First-principles data

Zr12Co2AlInSb2 (P-6) / MACE-MPA-0 (machine-learned potential) / ΔE<sub>f</sub> -0.45 eV atom⁻¹
BaCu (P6<sub>3</sub>/mmc, hexagonal) / PBE / ΔE<sub>f</sub> -0.08 eV atom⁻¹
ordered In<sub>0.75</sub>Ga<sub>0.25</sub>P<sub>0.5</sub>Sb<sub>0.5</sub> (Fmm2, orthorhombic) / PET-MAD-S 1.6 (machine-learned potential) / ΔE<sub>f</sub> -0.26 eV atom⁻¹
ordered InP<sub>0.5</sub>Sb<sub>0.5</sub> (R3m, rhombohedral) / SevenNet-0 (machine-learned potential) / ΔE<sub>f</sub> -0.12 eV atom⁻¹